Compound	Space group	System	Functional	Remark	Result
AgInBi	Immm	(100) surface, 8.3 Å film	DFT-LDA	-	work function 4.22 eV
VNiSi	Pnma	(100) surface, 14.8 Å film	rev-vdW-DF2	-	density of states within about 0.2 eV of the Fermi level 0.972 states/eV per atom
monoclinic In5Ga3Te4Se4	Cm	Ga_{In}^{0} center (site 1 of 5), simulation box of 48 atoms	HSE06+D3(BJ)	-	computed widest gap near the Fermi level 0.900 eV; computed gap between filled and empty levels 0.900 eV
monoclinic MgAl2GeO6	C2/c	(110) surface, film thickness 12.5 Å	r2SCAN meta-GGA	-	electron affinity 4.23 eV
tetragonal Ta8W	I4/mmm	V_{Ta}^{0} center (8-fold site), in the tungsten-rich limit, using a cell of 27 atoms	optB88-vdW	doubtful: it includes the strain energy of another functional's geometry	defect formation energy 2.91 eV
rhombohedral CoNi2Zn	R-3m	-	r²SCAN+rVV10	-	net moment 0.74 μB/atom
Zr6AuGa	Pm-3	Si substituting for Ga, 1 in 4	r2SCAN meta-GGA	-	substitution energy -0.25 eV
tetragonal ScTiPd6	P4/mmm	-	GGA-PBEsol	doubtful	density of states within about 0.4 eV of the Fermi level 0.582 states/eV per atom
tetragonal MnFe2CoNi2	P4/mmm	(110) surface, film thickness 6.9 Å	DFT-LDA	-	net moment 1.93 μB/atom
tetragonal LaSc3Zn4	P4/mmm	V_{Sc}^{0} center (site 3 of 3), 32-atom cell, chemical potentials of the pure elements	PET-OMat-S (machine-learned potential)	-	defect formation energy 2.03 eV
CoCu2Al4	-	(100)-oriented film, slab thickness of about 12 Å, indexed in the ordered cell, Al atoms nearest the surface replaced with In	GGA-PBEsol	-	computed band gap 0.00 eV
Hf2Rh2Au	P4/mbm	(101) surface, 10.3 Å film	r2SCAN meta-GGA	doubtful	density of states within about 0.2 eV of the Fermi level 0.587 states/eV per atom
rhombohedral Ge5S2Se2Te	R3m	(11-20) surface, film thickness 5.9 Å	r2SCAN meta-GGA	-	ionization energy 5.34 eV
monoclinic Mg2Hg2SeTe3	Pm	-	r2SCAN meta-GGA	-	mean electron mass 0.12 m_e
tetragonal Ta5Rh4Pd	P4/mmm	(101) surface, film thickness 11.2 Å	MACE-MPA-0 (machine-learned potential)	-	surface energy 2.44 J/m2
cubic HgSnBi2	Fm-3m	-	r2SCAN meta-GGA	-	lattice constant a 7.724 Å; density 10.62 g/cm³; mean distance to the nearest neighbour 3.345 Å; shortest distance between two atoms 3.345 Å
PtAuSn4	P4/mmm	(101) surface, 3.8 Å film	GGA-PBEsol	-	computed band gap 0.00 eV
CrB-type NiB	-	Ge_{Ni} center, substitution level 1/12	AM05	doubtful: it includes the strain energy of another functional's geometry	substitution energy 4.06 eV
tetragonal TiPt2Cu	P4/mmm	(110) surface, film thickness 11.4 Å	GGA-PBEsol	-	surface energy 1.61 J/m2
orthorhombic MgPdAu6	Fmmm	(110) surface, film thickness 11.7 Å	r2SCAN meta-GGA	-	density of states within about 0.2 eV of the Fermi level 0.325 states/eV per atom
SrPdRuGe2	I-4m2	(100) surface, 4.2 Å film	LDA (VWN)	doubtful: it includes the strain energy of another functional's geometry	surface energy 1.48 J/m2
Cr3Ir	Pm-3n	W substituting for Ir, 1 in 8	HSE06 hybrid DFT	-	substitution energy 0.56 eV
cubic YPb3	Pm-3m	-	OFR2	-	density of states within about 0.4 eV of the Fermi level 0.539 states/eV per atom
RhAg8	I4/mmm	(001) surface, 4.1 Å film	GGA-PBEsol	-	surface energy 1.27 J/m2